First-principles data

Within G0W0@r2SCAN (with r2SCAN's spin-orbit coupling added), ordered Hg₀.₂Zn₀.₈Te [R3m, rhombohedral] is found to have a theoretical least direct gap by G0W0 with spin-orbit coupling of 1.35 eV and a theoretical excess of the least direct gap over the band gap by G0W0 with spin-orbit coupling of 0.00 eV.

Within r2SCAN meta-GGA, In₃Mg₂LiNa₂ [P4̄m2, tetragonal] is found to have a theoretical band gap of 0.00 eV.

Within r2SCAN meta-GGA, Zr₅Hf₃Ba₈O₂₄ [R3̄m, rhombohedral] is found to have a theoretical band gap of 3.86 eV.

Fe₂Li₂KRb₃F₁₂ [P4/nmm, tetragonal] was studied in r2SCAN meta-GGA, where its shear modulus equals 24 GPa and its Young's modulus equals 62 GPa.

Zn₄HgSi₅As₁₀ [P1, triclinic] was studied in r2SCANh, of the electrons alone, at long wavelengths, where its birefringence equals 0.018 and its refractive index equals 3.289.

Ni2(AsO4)Cl [I41/amd] was studied in r2SCAN+U, where its formation energy equals -1.25 eV/atom.

Within r2SCAN meta-GGA, Pb2Pt2O7 [Fd-3m] is found to have a volume of 12.7 Å³/atom.

Within r2SCAN meta-GGA, Sc₃P₂S [P3̄m1, trigonal] is found to have a formation energy of -1.90 eV/atom.

Ag₃LuTe₃ [P3̄1m, trigonal] was studied in r2SCAN+rVV10, where its theoretical band gap equals 1.23 eV.

Within strained cells' stresses (r2SCAN+rVV10), Nb2SiTe4 [P21/c] (temperature: 600, bands: hse06, carriers: holes, doping: 19) is found to have a longitudinal modulus, as AMSET was given it of 77 GPa.

PbSc2Te4 [Pnma] was studied in HSE06 hybrid DFT, where its theoretical least direct gap equals 1.43 eV, its theoretical band gap with spin-orbit coupling equals 0.88 eV, its density equals 6.24 g/cm³ and its energy above competing phases equals 25 meV/atom.

YSbTe4 [P4/nmm] was studied in r2SCAN, from the Fermi surface, where its mean plasma frequency equals 6.74 eV.

AlZrMgB₆ [Pbam, orthorhombic] was studied in r2SCAN meta-GGA, where its magnetic moment equals 0.00 μB/atom.

Mo₄La₅O₁₆ [P1, triclinic] was studied in r2SCAN+U, at 300 K with vibrations, where its volume at 300 K with vibrations by r2SCAN+U equals 13.49 Å³ per atom.

Within r2SCAN meta-GGA, Ca3LaBiTe3 [P4/mmm] is found to have a volume of 33.9 Å³/atom.

ZrO₄Se [Pnma, orthorhombic] was studied in r2SCAN meta-GGA, where its electronic permittivity equals 3.76, its lowest optical vibration at Γ equals 37 cm⁻¹, its highest vibration at Γ, with the longitudinal shift equals 959 cm⁻¹, its total width of the hyperbolic ranges equals 675 cm⁻¹ and its lowest polar vibration equals 118 cm⁻¹.

Bi₂O₉Se₂ [P1̄, triclinic] was studied in r2SCAN meta-GGA, where its formation energy equals -0.95 eV/atom.

Within SCAN, Ir₃TaH [Pm3̄m, cubic] is found to have a formation energy of -0.42 eV/atom.

Within r2SCAN meta-GGA, Ta₆C₃N [R3, rhombohedral] is found to have a formation energy of -0.76 eV/atom.

Co₅Ge₂B [I4/mcm, tetragonal] was studied in a learned potential, harmonic, on a structure that the potential relaxed and DFT didn't, where its lowest optical phonon at Γ (negative if imaginary) by a learned potential equals 74 cm⁻¹, its highest phonon at Γ without the LO shift by a learned potential equals 487 cm⁻¹, its lowest phonon among the waves that double the cell (negative if imaginary) by a learned potential equals 21 cm⁻¹, its most imaginary phonon (negative, or 0 if there is none) by a learned potential equals 0 cm⁻¹, its top of the phonon spectrum by a learned potential equals 487 cm⁻¹ and its mean phonon frequency by a learned potential equals 225 cm⁻¹.

V₄MgO₉ [P4/n, tetragonal] was studied in r2SCAN+U, with HSE06's ε∞, where its highest vibration at Γ, with the longitudinal shift equals 1078 cm⁻¹ and its static birefringence equals 0.33.

ZrMgN₂ [R3̄m, rhombohedral] (temperature: 300) was studied in Boltzmann equation in PET-MAD, on a structure that the potential relaxed and DFT didn't, where its share of the lattice thermal conductivity that is tunnelling between modes at 300 K by the Boltzmann equation in a learned potential equals 1.71 %, its share of the heat-carrying phonons' scattering that is by four-phonon collisions at 300 K by the Boltzmann equation in a learned potential equals 7.5 %, its free path beyond which half of the heat is carried at 300 K by the Boltzmann equation in a learned potential equals 34.2 nm, its lattice thermal conductivity along a at 300 K by the Boltzmann equation in a learned potential equals 18.47 W/(m K), its lattice thermal conductivity along b at 300 K by the Boltzmann equation in a learned potential equals 18.47 W/(m K) and its lattice thermal conductivity along c at 300 K by the Boltzmann equation in a learned potential equals 11.39 W/(m K).

Within HSE06+D3, Al₂CS [P3̄m1, trigonal] is found to have a magnetic moment of 0.00 μB/atom.

A (312)-oriented surface of Be₄MgSe₅ [I4̄, tetragonal] was studied in r2SCAN+rVV10, where its surface energy equals 0.65 J/m2.